Computed values

LAK on r2SCAN geometries predicts that a Ga atom (bonded to 4 O; 3.75 Å from the defect) at interstitial H (charge +1; as a hydroxyl; nearest metals Ga at 2.4 Å, In at 2.6 Å, In at 2.6 Å, In at 2.9 Å and In at 3.2 Å) in a-In-Ga-O (cation ratio In:Ga = 1:1) (remark: such values missed their lab check; a learned potential made the glass) has a quadrupole interaction constant C_Q of the ⁷¹Ga nucleus of 18.1 MHz. scalar-relativistic Hartree-Fock predicts that the isolated neutral Mn–Cu diatomic system (lowest electronic state found, relative to the separate atoms) (remark: not checked against measurements) has an interatomic potential at 0.6 Å of 607.1 eV, an interatomic potential at 0.7 Å of 342.0 eV, an interatomic potential at 0.8 Å of 205.4 eV, an interatomic potential at 0.9 Å of 128.6 eV, an interatomic potential at 1 Å of 83.14 eV and an interatomic potential at 1.1 Å of 54.82 eV.